DFT results

formula  symmetry  system  theory  remark  result
gas-phase dissociation SO(OH)2⁻ (in loosely held pieces) → SO(OH) + OH⁻  -  parent molecule: sulfurous acid  ωB97M-V//ωB97X-D3(BJ)  not checked against measurements  D(0 K) 3.30 eV
surface reaction BBB_ads → B2_ads + B_ads on single-crystal Ru(0001)  -  -  r2SCAN+rVV10//rev-vdW-DF2  the same calculation in rev-vdW-DF2 missed its lab check  barrier height from the adsorbed reactant to the transition state 0.87 eV
In-Ga-Zn oxide (amorphous, 2:1:1 metal atomic ratio)  -  In atom (bonded to 5 O at 2.06 to 2.24 Å), quenched, defect-free, sample ID 7  HSE06 on r2SCAN geometries  such values missed their lab check, which had only other elements; a learned potential made the glass  nuclear quadrupole interaction constant C_Q(¹¹⁵In) 159 MHz
H_i in a-In-Ga-Zn-O (In:Ga:Zn = 1:1:4)  -  sample #1 (156 atoms), Fermi level at the CBM, relative to ½H2  HSE  a learned potential made the glass; the activation energy is too high, to judge by measurements  formation energy of the most stable site plus percolation barrier for migration, charge +1 0.31 eV
NiSi2  -  {100}-microfaceted close-packed step (A step) on the (111) surface, fluorite structure, unreconstructed, full Si-Ni-Si trilayer termination, single-layer step on vicinal (112), terrace width 8.8 Å, second most stable edge in PBEsol at midpoint chemical potentials, lowest-coordinated edge atom 5-fold Si, 1 excess Si per period relative to bulk and terraces, for the 7-fold coordinated Si atom (2.80 Å cutoff)  GGA-PBEsol  -  outward displacement from the bulk position normal to the vicinal surface 0.01 angstrom; mean signed deviation of bond lengths from their bulk values -1.5 %
the aqueous cleavage of the Ge-O bond of Ge(OH)3-OSiH3 (a cluster model of SiGe's oxide) by HF  -  3 further explicit waters, etchant at 1 mol/L, associative path  ωB97M-V/C-PCM//B3LYP-D4  this method missed its lab check  complexation free energy at 25 °C (reactant complex minus separated reactants) 28.0 kJ/mol; relative Gibbs free energy of TS1 (Ge-F bond forming and 2 H transfers, 25 °C, separated reactants set to zero) 38.4 kJ/mol; ΔG of the first intermediate (adduct) vs. separated reactants at 25 °C 19.3 kJ/mol; free energy of intermediate 2 (an adduct) with respect to the isolated reactants at 25 °C 18.4 kJ/mol; relative Gibbs energy of TS3 (Ge-O scission, 25 °C, separated reactants = 0) 23.6 kJ/mol; product-complex free energy at 25 °C, referenced to the free reactants 23.4 kJ/mol
initially bare bixbyite In2O3(111), after replacing 10.1 O per nm² by S  -  reaction O(surface) + 1/2 S2(g) → S(surface) + 1/2 O2(g), 1.78 nm² surface cell  rev-vdW-DF2//r2SCAN+rVV10  not checked against measurements; a rebuilt layer, which a real surface needn't reach  mean reaction energy between zero coverage and this coverage 1.04 eV
a-InGaZnO4 cooled at a rate of 270 × 10¹² K/s  -  Ga atom (bonded to 5 O; 3.96 Å from the defect) at an O vacancy holding one H (charge -1; as H on metal; the missing O was bonded to 1 In, 1 Ga and 2 Zn; nearest metals Zn at 1.7 Å, Zn at 1.8 Å, Ga at 1.8 Å, In at 2.6 Å and Zn at 3.3 Å)  r²SCAN  such values missed their lab check; a learned potential made the glass; it may ionize in a larger cell; metals trap two of the electrons, and in HSE06 such forms are almost never as stable as charge +1  NQCC C_Q for Ga-71 -8.3 MHz; ηQ 0.35
H_i near the a-Al2O3/a-SiO2 interface  -  host a-SiO2, depth from interface 2: 0.3 Å, bonded neighbors: 1 O at q = +1, 1 Al at q = -1  HSE  one site in one model; the H stays a proton, with its electrons on the stack's own atoms; this method missed its lab check  Fermi contact coupling of 29Si at the atom carrying the most spin, charge state 0 -1158.5 MHz
gas-phase dissociative electron attachment e⁻ + ZnEt(iPr) → ZnEt + iPr⁻  -  -  ωB97M-V//ωB97X-D3(BJ)  not checked against measurements  thermodynamic threshold energy at 0 K 2.88 eV
bare TiO2 rutile (110) surface  -  C atom (in C6H18HfN3; bonded to 3 H and N; one of 6 alike) of the adsorbed product of the step Hf(NMe2)4 → Hf(NMe2)3* + NMe2*, areal coverage of 0.87 per square nanometer  HSE06 ΔSCF on r2SCAN+rVV10 geometries  its lab check passed, but had no case like this; the product may have lower forms  BE(C 1s) relative to E_vac of the surface prior to adsorption (single-line experimental calibration) 290.92 eV
gas-phase dissociative electron attachment e⁻ + Me2S2 → SMe⁻ + SMe  -  parent molecule: dimethyl disulfide  CCSD(T)//ωB97X-D3(BJ)  not checked against measurements  thermodynamic threshold energy at 0 K 0.89 eV
intermediate in the aqueous cleavage of the Si-O bond of Si(OSiH3)F2-OSiH3 (a cluster model of SiO2) by OH⁻ with N(CH3)4⁺  -  3 further explicit waters, etchant at 1 mol/L, its parts already together, associative path; at this point: adduct  ωB97M-V/SMD//B3LYP-D4  -  Si(central)–O(leaving) Wiberg index 0.68; q_IAO(central Si) 1.93 e; net atomic charge of the leaving O from IAO population analysis -1.02 e
3C-SiC  F-43m  Ge on C's site, neutral  r2SCAN + T-matrix  not checked against measurements  phonon frequency at the scattering resonance 5.3 THz
short-circuited Ag(001)/PbTiO3(001)/Ag(001) capacitor with a tetragonal P4mm film  -  17 cation planes thick, ending in TiO2, fcc Ag strained to fit the film, abrupt single-domain model  r2SCAN+rVV10  not checked against measurements; the electrode is strained by up to 5.0%; carriers spilled into the film in r2SCAN+rVV10, so barriers and fields reflect a pinned band edge, not the interface  zero-field out-of-plane polarisation of the structure at the centre of the film 61.8 μC/cm²; dielectric displacement at the film centre 59.6 μC/cm²
amorphous indium zinc oxide with an atomic In:Zn ratio of 1:1  -  In atom (bonded to 5 O at 2.02 to 2.30 Å) (the higher in coupling of 2 such), quenched, defect-free, sample ID 1  LAK on r2SCAN geometries  such values missed their lab check, which had only other elements; a learned potential made the glass  nuclear quadrupole interaction constant C_Q(¹¹⁵In) -179 MHz
gas-phase reaction Hf(CH3O)3Cp + SiH3NHSiH3 → Hf(N(SiH3)2)(CH3O)3 + CpH  -  second reactant: a molecular model of an imide bridge; surface modeled: silicon nitride  ωB97M-V//ωB97X-D3(BJ)  -  Eckart tunneling coefficient of the highest-lying transition state at 100 °C 3; Eckart tunneling coefficient of the highest-lying transition state at 200 °C 1.9; Eckart tunneling coefficient of the highest-lying transition state at 300 °C 1.5; Eckart tunneling coefficient of the highest-lying transition state at 400 °C 1.4
Nb5Te4  I4/m  r2SCAN structure  r2SCAN with spin–orbit coupling + Boltzmann transport with a constant mean free path  not checked against measurements  orbital contribution to the transverse MR ratio (3-axis avg., B·λ = 100 T·nm) 1.8 %; orbital contribution to the transverse MR ratio (3-axis avg., B·λ = 1000 T·nm) 57 %; orbital magnetoresistance with field parallel to current (average of three axes, B times mean free path = 100 T nm) 0.98 %; orbital magnetoresistance with field parallel to current (average of three axes, B times mean free path = 1000 T nm) 23 %
gaseous SiHFClBr⁺  -  doublet, cation of: bromochlorofluorosilane  ωB97X-D3(BJ)  -  Hirshfeld spin on H 0.00; Hirshfeld spin on F 0.00; Hirshfeld spin on Cl 0.29; Hirshfeld spin on Br 0.70
gaseous GaS  -  name: gallium monosulfide  ωB97M-V without VV10//ωB97X-D3(BJ)  not checked against measurements  isotropic static electronic polarizability 8.72 Å3
gaseous MoO2I  -  name: iododioxomolybdenum  r2SCAN-D4//ωB97X-D3(BJ)  not checked against measurements; probably a little low, as the bonds to iodine come out too short  vertical electron affinity 2.07 eV; vertical detachment energy (VDE) of the anion 2.73 eV
gas-phase reaction Sn(OEt)2 → Sn(OEt) + OEt  -  -  ωB97M(2)//PBE0-D3(BJ)  not checked against measurements  BDE_298 349.1 kJ/mol
SiHOCH(CH2N(CH3)2)(CH3)* + H* formation from SiH2OCH(CH2N(CH3)2)(CH3)* on (100)-oriented, nickel-terminated δ-Ni2Si (axes chosen so that b < a < c)  -  -  rev-vdW-DF2  -  breaking Si-H bond distance at the TS 2.35 angstrom; magnitude of the TS imaginary frequency with the slab atoms held fixed 493 cm-1; transition-state net Bader charge of the adsorbate 0.21 e; ZPVE correction to the forward barrier height -0.08 eV
orthorhombic Ni5Al3  Cmmm, no. 65  (110) top surface, in-plane current perpendicular to [001], single crystal, fully diffuse surfaces, setting with a < b  r2SCAN + a Boltzmann size-effect model  not checked against measurements; its bulk resistivity comes from a calculation that missed its lab check  film resistivity ρ at t = 5 nm, T = 295 K 28.1 micro-ohm cm; film resistivity ρ at t = 10 nm, T = 295 K 21.8 micro-ohm cm; film resistivity ρ at t = 20 nm, T = 295 K 18.4 micro-ohm cm
one Mn atom on free-standing monolayer h-BN with a 21.8° tilt boundary of pentagons and heptagons, with B-B bonds  -  where it lands from above  r2SCAN+rVV10  this method missed its lab check  height relative to the layer mid-plane (negative below) 2.25 angstrom
gaseous ZnMe(OCH2CF3)  -  name: methyl(2,2,2-trifluoroethoxo)zinc  ωB97M-V without VV10//ωB97X-D3(BJ)  -  permanent dipole moment (PDM) 1.63 D
gaseous RuCl(CO)4  -  name: tetracarbonylchlororuthenium  binary-encounter-Bethe (BEB) theory on Hartree-Fock orbitals with an ωB97M-V threshold  not checked against measurements; Hartree-Fock's electronic state may differ from DFT's  peak electron-impact total ionization cross section (TICS) 17.4 Å²; electron ionization (EI) cross-section peak energy 90 eV
amorphous In-Zn oxide (In:Zn = 1:3)  -  O atom (bonded to 4 Zn; 3.10 Å from the defect) at an O vacancy (charge 0; the missing O was bonded to 2 In and 2 Zn; nearest metals In at 1.4 Å, Zn at 2.1 Å, In at 2.7 Å, Zn at 3.2 Å and Zn at 3.3 Å)  r²SCAN  not checked against measurements; a learned potential made the glass; includes a lasting rearrangement of the glass; with the core hole its sign may differ  O 1s XPS binding energy shift (initial-state approximation) referenced to the mean of all O sites in the defect-free film 0.36 eV; O 1s binding energy shift in the initial-state approximation, relative to the same atom without the defect 0.05 eV
cubic GaAs  -  interstitial cobalt (Co_i)  DD-RSH-CAM  a lower state may be missing; a charge may not be stable; a further charge may be stable; this method missed its lab check  most positive stable charge state 2 e
gas-phase reaction NiCl2 + HCOOH → Ni(HCOO)Cl + HCl  -  -  transition-state theory with Eckart tunneling on r2SCAN-D4//ωB97X-D3(BJ)  the same calculation in ωB97M-V missed its lab check on rates; overstated, as the saddle lies below the reactants  log10 of the high-pressure-limit rate constant (cm³ molecule⁻¹ s⁻¹) at 100 °C -10.4; log10 of the high-pressure-limit rate constant (cm³ molecule⁻¹ s⁻¹) at 200 °C -10.4; log10 of the high-pressure-limit rate constant (cm³ molecule⁻¹ s⁻¹) at 300 °C -10.7; log10 of the high-pressure-limit rate constant (cm³ molecule⁻¹ s⁻¹) at 400 °C -11.0
fragmentation of gaseous BCl2(OSiH3)⁺ to BCl(OSiH3)⁺ and a neutral Cl atom  -  -  ωB97M-V//ωB97X-D3(BJ)  not checked against measurements  D(0 K) 0.79 eV
splitting of an adsorbed C2H6 molecule into 2 CH3 adspecies on Si/Ti-terminated Ti5Si3(0001)  -  -  harmonic transition-state theory on RPBE//rev-vdW-DF2  its magnetic state may differ from rev-vdW-DF2's; the program warned about an electronic state  log10(k_rev/s⁻¹) at 300 °C, per site at unit coverages -13.0; log10 of the reactive sticking coefficient at 300 °C -19.4